Simulation summary

a-InGaZnO4 at a low density of 5.24 g/cm³, Ga atom (neighbours O at 1.83, 1.84, 2.00, 2.02 and 2.04 Å; nearest metal Ga at 2.80 Å), defect-free, quenched sample 3 / DFT (r2SCAN) (remark: not checked against measurements; a learned potential made the glass) / ΔE_B(Ga 1s, initial state) with respect to the pristine-film Ga average 0.27 eV